[TASK on r2SCAN geometries] crystalline InGaZnO₄ (R3m) at a substitutional Al doping level of 1.4×10²¹/cm³ (Zn-site fraction 11.1%), layered Ga/Zn ordering, periodically repeated neutral impurities, r2SCAN lattice of the pure host crystal, spin-orbit coupling not included (remark: the same calculation in HSE06 missed its lab check): optical effective mass along c (undoped host with as many electrons in rigid bands) = 0.557 m_e, optical effective mass perpendicular to c (undoped host with as many electrons in rigid bands) = 0.444 m_e
[TASK on r2SCAN geometries] ZnO (P63mc) with Br on 2.78% of the O sites (1.2×10²¹ cm⁻³), periodic array of neutral dopants, at the undoped r2SCAN lattice, no spin-orbit coupling (remark: the same calculation in HSE06 missed its lab check): optical effective mass along c (undoped host with as many electrons in rigid bands) = 0.447 m_e, optical effective mass perpendicular to c (undoped host with as many electrons in rigid bands) = 0.467 m_e
[TASK on r2SCAN geometries] hexagonal ZnO (P63mc) with Ti substituting for 2.78% of the Zn atoms (1.2×10²¹ cm⁻³), neutral dopants in a periodic supercell, undoped r2SCAN lattice parameters, without SOC (remark: the same calculation in HSE06 missed its lab check; dopant states pin the Fermi level, so the carrier count is an estimate): optical effective mass along c (undoped host with as many electrons in rigid bands) = 0.506 m_e, optical effective mass perpendicular to c (undoped host with as many electrons in rigid bands) = 0.527 m_e
[r2SCAN] GaN (P63mc) with Ge on 1.39% of the Ga sites (6.1×10²⁰ cm⁻³), periodic array of neutral dopants, at the undoped r2SCAN lattice, no spin-orbit coupling (remark: the same calculation in HSE06 missed its lab check): optical effective mass along c (undoped host with as many electrons in rigid bands) = 0.343 m_e, optical effective mass perpendicular to c (undoped host with as many electrons in rigid bands) = 0.386 m_e
[LAK on r2SCAN geometries] hexagonal ZnO (P63mc) with Si substituting for 6.25% of the Zn atoms (2.6×10²¹ cm⁻³), neutral dopants in a periodic supercell, undoped r2SCAN lattice parameters, without SOC (remark: the same calculation in HSE06 missed its lab check): optical effective mass along c (undoped host with as many electrons in rigid bands) = 0.669 m_e, optical effective mass perpendicular to c (undoped host with as many electrons in rigid bands) = 0.711 m_e
[LAK on r2SCAN geometries] crystalline InGaZnO₄ (R3m) at a substitutional Hf doping level of 1.4×10²¹/cm³ (In-site fraction 11.1%), Ga/Zn layer-ordered crystal, periodic neutral dopants on C_s sites, pristine r2SCAN cell, no SOC (remark: the same calculation in HSE06 missed its lab check; another form is close in energy, and other methods may prefer it): optical effective mass along c (undoped host with as many electrons in rigid bands) = 0.518 m_e, optical effective mass perpendicular to c (undoped host with as many electrons in rigid bands) = 0.444 m_e
[r2SCAN] crystalline InGaZnO₄ (R3m) at a substitutional Sn doping level of 3.1×10²¹/cm³ (Ga-site fraction 25%), layered Ga/Zn ordering, periodically repeated neutral impurities, r2SCAN lattice of the pure host crystal, spin-orbit coupling not included (remark: the same calculation in HSE06 missed its lab check): optical effective mass along c (undoped host with as many electrons in rigid bands) = 1.01 m_e, optical effective mass perpendicular to c (undoped host with as many electrons in rigid bands) = 0.561 m_e
[TASK on r2SCAN geometries] R3m InGaZnO₄ with Nb substituted for 6.25% of the Ga atoms (7.7×10²⁰ cm⁻³), Ga/Zn layer-ordered crystal, periodic neutral dopants on C_s sites, pristine r2SCAN cell, no SOC (remark: the same calculation in HSE06 missed its lab check; another form is close in energy, and other methods may prefer it): optical effective mass along c (undoped host with as many electrons in rigid bands) = 0.414 m_e, optical effective mass perpendicular to c (undoped host with as many electrons in rigid bands) = 0.396 m_e
[HSE06 on r2SCAN geometries] P-substituted 4H-SiC (P63mc, 2.08% of Si atoms replaced, dopant density 1.0×10²¹ cm⁻³), periodic neutral impurity centers of 3m symmetry, pseudo-cubic site with a first shell of 4 C, pristine r2SCAN lattice vectors, non-SOC calculation (remark: this method missed its lab check; another form is close in energy, and other methods may prefer it): optical effective mass along c (undoped host with as many electrons in rigid bands) = 0.616 m_e, optical effective mass perpendicular to c (undoped host with as many electrons in rigid bands) = 0.364 m_e
[r2SCAN on r2SCAN+rVV10 geometries] WS₂ (2H polytype, P63/mmc) containing 5.7×10²⁰ Ta atoms per cm³ on 3.12% of its W lattice sites, bulk layered material, ordered neutral dopants, lattice constants fixed at pristine r2SCAN+rVV10 values, SOC neglected (remark: the same calculation in HSE06 missed its lab check): optical effective mass along c (undoped host with as many holes in rigid bands) = 0.928 m_e, optical effective mass perpendicular to c (undoped host with as many holes in rigid bands) = 0.704 m_e
[TASK on r2SCAN geometries] crystalline InGaZnO₄ (R3m) at a substitutional Nb doping level of 1.4×10²¹/cm³ (Zn-site fraction 11.1%), layered Ga/Zn ordering, periodically repeated neutral impurities, r2SCAN lattice of the pure host crystal, spin-orbit coupling not included (remark: the same calculation in HSE06 missed its lab check): optical effective mass along c (undoped host with as many electrons in rigid bands) = 0.557 m_e, optical effective mass perpendicular to c (undoped host with as many electrons in rigid bands) = 0.444 m_e
[HSE06 on r2SCAN+rVV10 geometries] WS₂ (2H polytype, P63/mmc) containing 5.7×10²⁰ As atoms per cm³ on 1.56% of its S lattice sites, bulk layered material, ordered neutral dopants, lattice constants fixed at pristine r2SCAN+rVV10 values, SOC neglected (remark: this method missed its lab check): optical effective mass along c (undoped host with as many holes in rigid bands) = 0.861 m_e, optical effective mass perpendicular to c (undoped host with as many holes in rigid bands) = 0.659 m_e
[LAK on r2SCAN geometries] InGaZnO4 (R3m) with Lu on 6.25% of the Zn sites (7.7×10²⁰ cm⁻³), crystal with Ga and Zn in separate layers, periodic array of neutral dopants, at the undoped r2SCAN lattice, no spin-orbit coupling (remark: the same calculation in HSE06 missed its lab check): optical effective mass along c (undoped host with as many electrons in rigid bands) = 0.400 m_e, optical effective mass perpendicular to c (undoped host with as many electrons in rigid bands) = 0.391 m_e
[HSE06 on r2SCAN geometries] crystalline InGaZnO₄ (R3m) at a substitutional Zr doping level of 3.1×10²¹/cm³ (Zn-site fraction 25%), layered Ga/Zn ordering, periodically repeated neutral impurities, r2SCAN lattice of the pure host crystal, spin-orbit coupling not included (remark: this method missed its lab check): optical effective mass along c (undoped host with as many electrons in rigid bands) = 1.05 m_e, optical effective mass perpendicular to c (undoped host with as many electrons in rigid bands) = 0.673 m_e
[r2SCAN] Si3Ge (P-4m2) with As on 0.694% of the Si sites (2.5×10²⁰ cm⁻³), ordered alloy, periodic array of neutral dopants, site beside 2 Si and 2 Ge, at the undoped r2SCAN lattice, site symmetry mm2, no spin-orbit coupling (remark: the same calculation in HSE06 missed its lab check; another form is close in energy, and other methods may prefer it): optical effective mass along c (undoped host with as many electrons in rigid bands) = 0.328 m_e, optical effective mass perpendicular to c (undoped host with as many electrons in rigid bands) = 0.521 m_e
[r2SCAN] Si3Ge (P-4m2) with Te on 12.5% of the Ge sites (1.5×10²¹ cm⁻³), ordered alloy, periodic array of neutral dopants, at the undoped r2SCAN lattice, no spin-orbit coupling (remark: the same calculation in HSE06 missed its lab check): optical effective mass along c (undoped host with as many electrons in rigid bands) = 0.508 m_e, optical effective mass perpendicular to c (undoped host with as many electrons in rigid bands) = 0.429 m_e
[r2SCAN] R3m InGaZnO₄ with Sb substituted for 6.25% of the Zn atoms (7.7×10²⁰ cm⁻³), Ga/Zn layer-ordered crystal, periodic neutral dopants on C_s sites, pristine r2SCAN cell, no SOC (remark: the same calculation in HSE06 missed its lab check): optical effective mass along c (undoped host with as many electrons in rigid bands) = 0.395 m_e, optical effective mass perpendicular to c (undoped host with as many electrons in rigid bands) = 0.389 m_e
[TASK on r2SCAN+rVV10 geometries] Ta-doped 2H-MoSe₂ (P63/mmc, 12.5% of Mo sites substituted, 2.0×10²¹ cm⁻³), bulk layered material, ordered neutral dopants, lattice constants fixed at pristine r2SCAN+rVV10 values, SOC neglected (remark: the same calculation in HSE06 missed its lab check): optical effective mass along c (undoped host with as many holes in rigid bands) = 1.59 m_e, optical effective mass perpendicular to c (undoped host with as many holes in rigid bands) = 0.857 m_e
[HSE06 on r2SCAN geometries] Sb-doped Si₃Ge (P-4m2, 1.5×10²¹ cm⁻³, 4.17% of Si sites substituted), ordered alloy, periodic array of neutral dopants, site beside 2 Si and 2 Ge, at the undoped r2SCAN lattice, site symmetry mm2, no spin-orbit coupling (remark: this method missed its lab check; another form is close in energy, and other methods may prefer it): optical effective mass along c (undoped host with as many electrons in rigid bands) = 0.470 m_e, optical effective mass perpendicular to c (undoped host with as many electrons in rigid bands) = 0.435 m_e
[TASK on r2SCAN+rVV10 geometries] 2H-WS2 (P63/mmc) with Nb on 2% of the W sites (3.7×10²⁰ cm⁻³), bulk layered crystal, periodic array of neutral dopants, at the undoped r2SCAN+rVV10 lattice, no spin-orbit coupling (remark: the same calculation in HSE06 missed its lab check): optical effective mass along c (undoped host with as many holes in rigid bands) = 0.768 m_e, optical effective mass perpendicular to c (undoped host with as many holes in rigid bands) = 0.651 m_e
[TASK on r2SCAN geometries] crystalline InGaZnO₄ (R3m) at a substitutional Al doping level of 3.1×10²¹/cm³ (Zn-site fraction 25%), layered Ga/Zn ordering, periodically repeated neutral impurities, r2SCAN lattice of the pure host crystal, spin-orbit coupling not included (remark: the same calculation in HSE06 missed its lab check): optical effective mass along c (undoped host with as many electrons in rigid bands) = 1.07 m_e, optical effective mass perpendicular to c (undoped host with as many electrons in rigid bands) = 0.549 m_e
[LAK on r2SCAN+rVV10 geometries] Nb-doped 2H-MoTe₂ (P63/mmc, 12.5% of Mo sites substituted, 1.6×10²¹ cm⁻³), bulk layered material, ordered neutral dopants, lattice constants fixed at pristine r2SCAN+rVV10 values, SOC neglected (remark: the same calculation in HSE06 missed its lab check): optical effective mass along c (undoped host with as many holes in rigid bands) = 2.60 m_e, optical effective mass perpendicular to c (undoped host with as many holes in rigid bands) = 1.12 m_e
[TASK on r2SCAN geometries] Bi-doped Si₃Ge (P-4m2, 1.5×10²¹ cm⁻³, 4.17% of Si sites substituted), ordered alloy, periodic array of neutral dopants, site beside 2 Si and 2 Ge, at the undoped r2SCAN lattice, site symmetry mm2, no spin-orbit coupling (remark: the same calculation in HSE06 missed its lab check; another form is close in energy, and other methods may prefer it): optical effective mass along c (undoped host with as many electrons in rigid bands) = 0.487 m_e, optical effective mass perpendicular to c (undoped host with as many electrons in rigid bands) = 0.438 m_e
[LAK on r2SCAN geometries] crystalline InGaZnO₄ (R3m) at a substitutional Ta doping level of 3.1×10²¹/cm³ (Zn-site fraction 25%), Ga/Zn layer-ordered crystal, periodic neutral dopants on C_s sites, pristine r2SCAN cell, no SOC (remark: the same calculation in HSE06 missed its lab check; another form is close in energy, and other methods may prefer it): optical effective mass along c (undoped host with as many electrons in rigid bands) = 1.04 m_e, optical effective mass perpendicular to c (undoped host with as many electrons in rigid bands) = 0.694 m_e